Simulation summary

Task: estimate the PBE result for InGa2N3 (space group Cm) (+2% biaxial strain in (100), no Poisson relaxation) (remark: doubtful: the gap is so narrow that the bands may be inverted).
Answer: electron band mass 0.05 mₑ

Q: What does PBEsol give for an ultrathin sheet of W2SSe3 (remark: doubtful)?
A: The electron band mass is 0.45 mₑ.

Q: What does r2SCAN give for cubic PbTiO3 (space group Pm-3m) (under 4 GPa pressure)?
A: The electron band mass is 0.70 mₑ.

Q: What does PBEsol give for ScSbSeTe2 (space group P21/m)?
A: The electron band mass is 0.80 mₑ.